compound; case; theory; shortest bond from adsorbate H to surface C [Å]
atomic H adsorbed on bare diamond(100), with symmetric dimers (2×1); areal density of adsorbates: 0.99 nm⁻²; r²SCAN+rVV10; 1.09